At the r2SCAN+rVV10 level, RbLi2Bi2SbSe3S3 (space group C2/m, No. 12) shows a density of 4.96 g cm⁻³, an energy above the lowest-energy combination of other phases of 45 meV atom⁻¹ and a cohesive energy of 3.24 eV per atom.

Experiment gives BaCO3 (orthorhombic, Pnma) a density of 4.27 g/cm³ (given as specific gravity). At the r2SCAN+rVV10 level, barium carbonate (BaCO3) (space group R-3c, No. 167) shows a density of 3.90 g cm⁻³, an energy above the lowest-energy combination of other phases of 88 meV atom⁻¹ and a cohesive energy of 6.08 eV per atom.

According to r2SCAN+U, Li3NiFeSc3O8 (space group C222, No. 21) has a density of 4.19 g cm⁻³ and an energy above the lowest-energy combination of other phases of 30 meV atom⁻¹.

According to r2SCAN+U, VTcO3 (space group R32, No. 155) has a density of 6.27 g cm⁻³ and an energy above the lowest-energy combination of other phases of 51 meV atom⁻¹.